HSE06-D3(BJ)//r²SCAN+rVV10 gives the reaction O-H* + WF6 → O-WF5* + HF (first ligand exchange) on α-cristobalite SiO2(101) with 2.4 OSiMe3 and 2.4 OH per nm² (periodic cell with a 1.63 nm² cross section) a calculated gap of the thin slab with its surface states (before the step) of 6.73 eV, a highest occupied level of the slab (before the step, relative to vacuum) of -7.51 eV, a lowest unoccupied level of the slab (before the step, relative to vacuum) of -0.79 eV, a calculated gap of the thin slab with its surface states (at the transition state) of 2.83 eV, a calculated gap of the thin slab with its surface states (after the step, with any gaseous product gone) of 3.13 eV and a highest occupied level of the slab (after the step, with any gaseous product gone, relative to vacuum) of -7.57 eV.